ωB97M-V/SMD//B3LYP-D4 gives the intermediate in the aqueous oxidation of the Ge-Si bond of GeH2(OH)-SiH3 (a cluster model of SiGe) by H2SO5 (3 further explicit waters, etchant at 1 mol/L, its parts already together, multistep oxidation; at this point: with the bond whole) a Wiberg index of the scissile Ge–Si bond to the leaving group of 0.93, an intrinsic atomic orbital (IAO) charge on the Ge center of 0.57 e and a net atomic charge of the leaving Si from IAO population analysis of 0.57 e.